{"formula": "silanol-terminated SiO2 (α-cristobalite, (101) face) with 4.9 single ≡Si–OH sites per nm²", "case": "Se atom (in C5H14OSbSeSi; bonded to Si and Sb) of the adsorbed product of the step O-Sb(OEt)2* + Se(SiMe3)2 → O-Sb(OEt)(Se(SiMe3))* + SiMe3(OEt) (earlier: Sb(OEt)3 binds at O-H and loses OEt as EtOH), adsorbed at a surface density of 0.61 × 10¹⁴ per cm²", "xc": "PBEsol ΔSCF on r2SCAN+rVV10 geometries", "remark": "its lab check passed, but had no case like this; its calibration, in a metal, may not carry over; the product may have lower forms; less sure, as electrons probably drifted into a level that the hole pulls down", "binding energy E_b of the selenium 3d5/2 level with respect to the vacuum level of the surface without adsorbates (calibrated to one measured line) [eV]": 59.67}